HSE06 predicts that a Hf atom (bonded to 6 O at 1.98 to 2.13 Å; 3.5 Å from the defect's centre; 3.4 Å into the amorphous HfO2 from the interface) at interstitial H (charge +1; 5.8 Å into the amorphous HfO2 from the interface) in a stack of all-amorphous HfO2-on-SiO2 stack (remark: one small model of the interface) has an IAO atomic charge of hafnium in the electronic ground state of 1.54 e.
HSE06 predicts that a Hf atom (bonded to 6 O at 1.96 to 2.26 Å; 3.0 Å from the defect's centre; 3.0 Å into the amorphous HfO2 from the interface) at an O vacancy with added 2 H (charge +4; 1.8 Å into the amorphous HfO2 from the interface) in a stack of all-amorphous HfO2-on-InGaZn4O7 stack (remark: one small model of the interface; includes a wider rearrangement of the stack; the passivant doesn't stay bonded at the defect) has an IAO atomic charge of hafnium in the electronic ground state of 1.56 e.